Calculated properties

Crystal & Case & Theory & Remark & Mean distance from C to 3 O neighbours (for the defect's C) [Å] \\
\hline
α-quartz silicon dioxide & C–Zr defect pair ($\mathrm{C_{Si}}$–$\mathrm{Zr_{Si}}$), C1 geometry, q = 0 & HSE06 at r2SCAN's lattice & the structure may be metastable in r2SCAN & 1.372 \\
corundum (aluminium oxide) & C–Ge defect pair ($\mathrm{C_{Al}}$–$\mathrm{Ge_{Al}}$), C3 geometry, q = +2 & PBEsol at r2SCAN's lattice & - & 1.303 \\